[r2SCAN+rVV10] the (010) surface of antipolar orthorhombic (Pbca) Hf0.5Zr0.5O2, long axis a, with water at a chemical potential of -1.5 eV from a free molecule's energy at 0 K, lowest termination found (remark: not checked against measurements): water coverage = 3.9 H2O per nm²